Compound & Case & Method & Remark & Result \\
\hline
Re(0001) with a terrace F density of 8.6 per nm² & etch step *ReF4 + *F → ReF5(g) (the Re is an adatom, and takes F from the terrace), periodic surface cell, 1.05 nm² in area & r²SCAN+rVV10 & not checked against measurements; the open-shell product is less sure; the reference surface relaxed to a lower form; the surface rearranged as it relaxed & reaction energy with the separated products as the final state 3.77 eV; desorption energy of the gaseous reaction product 3.69 eV \\
hydrogenated a-Si containing 10 atomic percent hydrogen (represented by H12Si108) & reaction Si-H + CH3OH → Si-OCH3 + H2 of one molecule with one Si-H bond, typical-bond average, N = 3 & PBE0-D3(BJ) on r²SCAN+rVV10 geometries & the same calculation in r2SCAN+rVV10 missed its lab check on reaction energies; a learned potential made the glass; some cells of the glass have a lower form & reaction energy (relative to the gas-phase molecule and pristine glass, by-product in the gas phase, negative if exothermic) 0.01 eV \\
the reaction CCHCHCHCC* → CCHCHCHC* + C* on Pt(111) & - & RPBE//rev-vdW-DF2 & not checked against measurements & ΔEr (each adsorbed species calculated separately) -0.21 eV \\
α-cristobalite SiO2(101) with 4.9 single silanols per nm² & reaction Ta-O-H* + GaMe3 → Ta-O-GaMe2* + CH4 (next cycle's ligand exchange; following O-H* + TaCl5 → O-TaCl4* + HCl and then O-TaCl4* + H2O → O-TaCl3(OH)* + HCl and then O-TaCl3(OH)* + H2O → O-TaCl2(OH)2* + HCl and then O-TaCl2(OH)2* + H2O → O-TaCl(OH)3* + HCl and then O-TaCl(OH)3* + H2O → O-Ta(OH)4* + HCl; the grafted Ta is bonded to one O and one OH of the surface), 1.63 nm² cell & r²SCAN+rVV10 & not checked against measurements; other bonds change too & net energy change from isolated reactants to isolated products -1.78 eV; pre-desorption reaction energy E_rxn (vs. separated reactants) -1.99 eV; ΔE for desorption of the volatile product 0.21 eV \\
Ge(111) surface with each topmost Ge atom bonded to one H atom & etch step (*Ge)SiH(OH)2 → *GeH + Si(OH)2(g) (Si(OH)2 leaving), simulation box with 1.25 nm² in-plane area & rev-vdW-DF2//r²SCAN+rVV10 & r2SCAN+rVV10 missed its lab check on desorption & reaction energy E_rxn with the separated products as the final state 1.67 eV; energy required to desorb the volatile reaction product 0.22 eV \\
reaction Hf(CH3O)(MeCp)2(CH3)* → Hf(cyclo[C(CH2)CHCHCHCH])(CH3O)(MeCp)(CH3)* + H* on Hf/N-terminated HfN(100) & - & rev-vdW-DF2 & this method puts whole depositions too far uphill; an adsorbate's ring lies on the surface, and has nearly left its metal & ΔEr (each adsorbed species calculated separately) -1.12 eV \\
the reaction Al(N(CH3)2)Cl* → Al(N(CH3)2)* + Cl* on Al-terminated Ni2Al3(10-11) & - & r²SCAN+rVV10//rev-vdW-DF2 & this method puts whole depositions too far uphill & ΔEr (each adsorbed species calculated separately) 0.04 eV \\
amorphous LaAlO3 & reaction La-O + CH3OH → La-OCH3 + H-O of one molecule with one La-O bond, at one 2.37 Å bond picked for a low product, with the attacked La bonded to 6 O, and the leaving O to 4 La at angles of 96°, 115° and 138° to the bond & r²SCAN on r²SCAN+rVV10 geometries & the same calculation in r2SCAN+rVV10 missed its lab check on reaction energies; a learned potential made the glass; other bonds change too; the search is unsure in glasses with a metal; the molecule splits at another bond first; the attacked bond doesn't fully break & energy of the product minus that of the free molecule plus the empty glass -0.86 eV \\